{"formula": "tetragonal Al2BaSe4", "sg": "No. 125", "xc": "HSEsol", "heat of formation [eV/atom]": -1.5}
{"formula": "triclinic Au2BaC6CdN6", "sg": "No. 1", "xc": "r2SCAN meta-GGA", "heat of formation [eV/atom]": 0.1}
{"formula": "hexagonal RuZn2Zr6", "sg": "No. 190", "xc": "r2SCAN meta-GGA", "heat of formation [eV/atom]": -0.3}
{"formula": "rhombohedral PbRh3Te2Tl", "sg": "No. 166", "xc": "r2SCAN meta-GGA", "heat of formation [eV/atom]": -0.2}
{"formula": "ZrSnN2", "sg": "R3m", "xc": "r2SCAN meta-GGA", "heat of formation [eV/atom]": -0.8}
{"formula": "trigonal ReTa2", "sg": "No. 164", "xc": "r2SCAN meta-GGA", "heat of formation [eV/atom]": -0.3}
{"formula": "monoclinic Cs4Cu3F10", "sg": "No. 5", "xc": "r2SCAN meta-GGA", "heat of formation [eV/atom]": -2.4}
{"formula": "tetragonal AcPo4Ra4Sb", "sg": "No. 139", "xc": "r2SCAN+rVV10", "heat of formation [eV/atom]": -1.6}
{"formula": "orthorhombic AgBr6MnY", "sg": "No. 34", "xc": "r2SCAN+U+rVV10", "heat of formation [eV/atom]": -1.4}
{"formula": "BaEu2HfO6", "sg": "C2/m", "xc": "r2SCAN meta-GGA", "heat of formation [eV/atom]": -3.2}
{"formula": "epsilon-FeO(OH)", "sg": "Pmn21", "experimental value": "FeO(OH) (goethite (α), Pnma): formation enthalpy -559.3 kJ/mol (298 K)", "xc": "HSE06 hybrid DFT", "heat of formation [eV/atom]": -1.5}
{"formula": "cubic Br6NiRb2", "sg": "No. 225", "xc": "r2SCAN+rVV10", "heat of formation [eV/atom]": -1.1}
{"formula": "double perovskite Ba2O6SbSc", "xc": "r2SCAN meta-GGA", "heat of formation [eV/atom]": -3.0}
{"formula": "orthorhombic AuPt5Y2", "sg": "No. 55", "xc": "r2SCAN meta-GGA", "heat of formation [eV/atom]": -1.0}
{"formula": "orthorhombic Ba4Br4FN", "sg": "No. 23", "xc": "r2SCAN+rVV10", "heat of formation [eV/atom]": -2.4}
{"formula": "orthorhombic BeF3Na", "sg": "No. 57", "xc": "r2SCAN+rVV10", "heat of formation [eV/atom]": -3.3}
{"formula": "tetragonal Cl6K2W", "sg": "No. 139", "experimental value": "Cl6K2W (Fm-3m): formation enthalpy -1380 kJ/mol (single crystal, 298 K)", "xc": "r2SCAN+rVV10", "heat of formation [eV/atom]": -1.7}
{"formula": "orthorhombic H5Rb2Rh", "sg": "No. 63", "xc": "r2SCAN meta-GGA", "heat of formation [eV/atom]": -0.2}
{"formula": "monoclinic BBa2InSe5", "sg": "No. 10", "xc": "DFT (PBE)", "heat of formation [eV/atom]": -1.1}
{"formula": "triclinic CuF6Pt", "sg": "No. 2", "xc": "r2SCAN+rVV10", "heat of formation [eV/atom]": -1.7}
{"formula": "orthorhombic Al3Li5Si4Y2", "sg": "No. 71", "xc": "DFT (PBE)", "heat of formation [eV/atom]": -0.3}
{"formula": "rhombohedral Ca2GeO6Ti", "sg": "No. 146", "xc": "HSE06 hybrid DFT", "heat of formation [eV/atom]": -2.8}
{"formula": "rhombohedral H3N5W3", "sg": "No. 160", "xc": "HSE06 hybrid DFT", "heat of formation [eV/atom]": -0.4}
{"formula": "CrGe", "sg": "Amm2", "xc": "r2SCAN meta-GGA", "heat of formation [eV/atom]": 0.0}